compound & space group & functional & mass density [g/cm³] & ⟨dNN⟩ [angstrom] & lattice parameter a [angstrom] & c lattice constant [angstrom] & mean distance d_avg of the 8 nearest atoms from the W site [angstrom] \\
\hline
WCo3 intermetallic & #123 & GGA-PBEsol & 12.78 & 2.494 & 2.615 & 13.71 & 2.611 \\